compound	symmetry	method	remark	Pugh ratio (K/G)	longitudinal sound velocity vL [km/s]	shear sound velocity [km/s]	mean sound speed [km/s]	Debye temperature [K]	amorphous limit of the lattice thermal conductivity [W/(m K)]
Pd₄PtAu₃	I4/mmm	DFT-r2SCAN	metallic, and in good metals electrons carry most of the heat	4.05	3.90	1.68	1.90	225	0.64
LaO₂	P1̄	DFT-r2SCAN	-	2.43	5.28	2.72	3.05	357	0.92
Fe₂CoPt₅	Pbam	DFT-r2SCAN	metallic, and in good metals electrons carry most of the heat	2.44	4.66	2.40	2.69	331	0.90
LaYPtAu	Amm2	DFT-r2SCAN	metallic, and in good metals electrons carry most of the heat	3.42	3.44	1.58	1.78	182	0.43